First-principles data

KCsLi2S2 (P4mm) was studied in r2SCAN, where its calculated direct band gap equals 3.207 eV.

Within HSEsol, ScAsO4 (Cmmm) is found to have a calculated direct band gap of 2.544 eV.

Within HSE06, stannite-type Cu2HgSiTe4 ((110) biaxial strain, ε = +3%) is found to have a calculated direct band gap of 0.616 eV, an E_strain of 14.68 meV atom⁻¹ and a mean in-plane normal stress in the tension-positive convention of 2.669 GPa.

RbIrS2 (R-3m) was studied in HSE06, where its calculated direct band gap equals 2.490 eV and its hole conductivity effective mass (directional harmonic mean) equals 0.830 mₑ.

Within DD-RSH-CAM, scheelite-type O4VY ((100) biaxial strain, ε = -2%) is found to have a calculated direct band gap of 5.727 eV. Experiment gives unstrained O4VY (I41/amd) a band gap of 3.8 eV.

Within HSE06, MgInGaO4 (R3m) (-2% biaxial strain in the (0001) plane) is found to have a calculated direct band gap of 3.996 eV.

Within OFR2, S2SeZn3 (Cmc21) is found to have a calculated direct band gap of 2.090 eV.

BHg2LiSe4 (I-4) ((001) biaxial strain, ε = +3%) was studied in PBE0, where its calculated direct band gap equals 1.986 eV, its E_strain equals 8.698 meV atom⁻¹ and its mean in-plane normal stress in the tension-positive convention equals 1.951 GPa.